Computed values

an N dangling bond (backed by three Ga) with S in place of the N near the interface of Si3N4 on the polar faces of GaN, 1.0 Å into the GaN from interface 2, the N face, (000-1), of GaN against Si3N4 by r2SCAN (remark: one site in one model; shallow levels aren't counted; the carrier is trapped on other atoms nearby) => charge state with minimum formation energy at the GaN VBM 1 e, lowest-energy charge state with the Fermi level at the GaN CBM 0.00 e
Ga vacancy near the pseudomorphic Al0.5Ga0.5N/GaN(0001) interface, 3.5-Å depth in Al0.5Ga0.5N relative to interface 2, where Al0.5Ga0.5N meets the (000-1) N-face of GaN, 4 bonds to N by HSE06 (remark: one site in one model; shallow levels aren't counted; the defect moves or rebonds away from this site) => charge state with minimum formation energy at the GaN VBM 3 e, lowest-energy charge state with the Fermi level at the GaN CBM -3 e
O interstitial near SiO2 on both polar faces of GaN, 0.2 Å into the GaN from interface 1, the Ga face, (0001), of GaN against SiO2, bonded to 2 Ga + 1 N at charge +2, bonded to 3 Ga at charge -2 by TASK (remark: one site in one model; shallow levels aren't counted) => charge state with minimum formation energy at the GaN VBM 0.00 e, lowest-energy charge state with the Fermi level at the GaN CBM -2 e
oxygen vacancy near the Al2O3/GaN(0001) interface, 1.1 Å inside the a-Al2O3 layer, measured from interface 1 with the Ga-face (0001) of GaN by TASK (remark: one site in one model; shallow levels aren't counted; includes a wider rearrangement of the stack; a lower structure may be missing) => charge state with minimum formation energy at the GaN VBM 2 e, lowest-energy charge state with the Fermi level at the GaN CBM 0.00 e